Simulation summary

| Compound | System | Functional | Remark | ⁶⁷Zn C_Q [MHz] | Asymmetry parameter of the nuclear quadrupole interaction |
|---|---|---|---|---|---|
| amorphous In-Ga-Zn oxide (In:Ga:Zn = 1:3:6) | Zn atom (bonded to 4 O and 1 H; to 4 O without the defect; 2.02 Å from the defect) at an O vacancy holding one H (charge -1; as H on metal; the missing O was bonded to 1 Ga and 3 Zn; nearest metals Ga at 1.8 Å, Zn at 2.0 Å, Zn at 2.0 Å, Zn at 2.6 Å and In at 3.3 Å) | r2SCAN | such values missed their lab check; a learned potential made the glass; it may ionize in a larger cell; metals trap two of the electrons, and in HSE06 such forms are almost never as stable as charge +1 | 37.7 | 0.40 |